Calculated properties

A Sn dopant on a Sb site (Sn_Sb) in a sheet of AgSbGa2S5 (1 in 4) was studied in DFT (PBEsol) (remark: doubtful), where its work function Φ equals 4.31 eV.

Within DFT (r2SCAN), a (010) film of BaIr2Sn2 (about 12 Å thick (on the ordered crystal's own axes)) is found to have a work function Φ of 3.77 eV.

Within r²SCAN+SOC, a (001)-oriented Ca3RhCu surface (space group Pmmn, No. 59) (12.9 Å film) is found to have a work function Φ of 3.23 eV.

A sheet of Ti2PS2 (space group R-3m, No. 166) (3 layers) was studied in DFT (LDA), where its work function Φ equals 5.82 eV.

a (101)-oriented Zr2Co2Cu surface (space group P4/mbm, No. 127) (12.2 Å film) was studied in HSE12s, where its work function Φ equals 3.38 eV.

a (001)-oriented Zr3NbN3 surface (space group Cmcm, No. 63) (6.9 Å film) was studied in hybrid DFT (HSE06), where its work function Φ equals 2.90 eV.

a (001)-oriented RuGeSi surface (space group P4/nmm, No. 129) (10.7 Å film) was studied in r²SCAN+SOC (remark: doubtful), where its work function Φ equals 4.75 eV.

Within hybrid DFT (HSE06), a (10-10)-oriented Hf2GaN surface (space group P6_3/mmc, No. 194) (13.8 Å film) is found to have a work function Φ of 3.98 eV.

A (001) film of WCr (about 12 Å thick, with Ta for the outermost W) was studied in MS-PBEl, where its work function Φ equals 4.24 eV.

a (101)-oriented Co2CuAl3 surface (space group P4/mmm, No. 123) (10.8 Å film) was studied in DFT (r2SCAN) (remark: doubtful: the cells may be in different spin or electronic states, so their differences needn't come from the stated change), where its work function Φ equals 4.11 eV.

A (110) film of RuNi2Cu2Al5 (about 8 Å thick (on the ordered crystal's own axes), with Ti for the outermost Al) was studied in HSE12s, where its work function Φ equals 4.29 eV.

a (11-20)-oriented Ru3Pt2Ni surface (space group P3m1, No. 156) (6.8 Å film) was studied in DFT (PBEsol), where its work function Φ equals 4.91 eV.

Within DFT (r2SCAN), a (10-10)-oriented Ca3AgGa3Sn2 surface (space group P-62m, No. 189) (6.3 Å film) is found to have a work function Φ of 3.49 eV.

Within DFT (r2SCAN), a (100)-oriented Ca2Sc2Sb2P surface (space group I4/mmm, No. 139) (9.7 Å film) is found to have a work function Φ of 3.04 eV.

a (100)-oriented AuSnAs surface (space group C2, No. 5) (10.0 Å film) was studied in DFT (r2SCAN), where its work function Φ equals 4.98 eV.

Within HISS, a (100)-oriented Sc4FeCo3 surface (space group I4/mmm, No. 139) (6.5 Å film) is found to have a work function Φ of 4.17 eV.